Simulation summary

crystal  space group  method  remark  enthalpy of formation [eV per atom]
NbW3  Fm-3m  WC  doubtful: it includes the strain energy of another functional's geometry  -0.07